crystal	space group	case	functional	remark	result
Rb3CoH6	Fm-3m	-	MACE-MPA-0 (machine-learned potential)	-	E_form -0.22 eV/atom
WO3	P-421m	-2.4% uniaxial strain along [001], other dimensions held	optB88-vdW	doubtful	mh* (harmonic average over directions) 1.694 m₀
rhombohedral MnAl2TiO6	R3, #146	-	AM05	not the ground state	net magnetic moment μ 0.50 μB per atom
In3AlP2Sb2	P-4m2	-	MACE-MPA-0 (machine-learned potential)	-	E_form -0.21 eV/atom